First-principles data

formula	symmetry	system	method	nearest-neighbor distance averaged over all atoms [angstrom]	shortest interatomic distance [angstrom]
Fe₃PtNi₃	I4mm	(100)-oriented surface, 3.8 Å film	r2SCAN	2.378	2.245